Calculated properties

Crystal, System, Functional, Remark, Vacuum level at the polarization's positive face minus that at its negative face [eV]
unsupported 8-cation-layer (101) slab cleaved from ferroelectric o-ZrO2 (Pca21), "polar axis c, in-plane lattice relaxed, with areas as cut, bare, faces named by its polarization as cut", r²SCAN+rVV10, "not checked against measurements; the film left that phase as it relaxed, and what it became depends on the search", 0.00
unsupported 4-cation-layer (001) slab cleaved from ferroelectric o-Hf0.5Zr0.5O2 (Pca21), "polar axis c, Hf and Zr in alternate planes, 1×2 cell, with 1 × (O²⁻ added on the positive face and O²⁻ taken off on the negative face) per 53 Å² cell", r²SCAN on r²SCAN+rVV10 geometries, not checked against measurements; it may have no barrier to the lower form; only metastable, -0.27
unsupported 8-cation-layer (011) slab cleaved from ferroelectric o-HfO2 (Pca21), "polar axis c, with 3 × (O replaced by 2 F) on each face per 37 Å² cell", r²SCAN on r²SCAN+rVV10 geometries, not checked against measurements, -0.62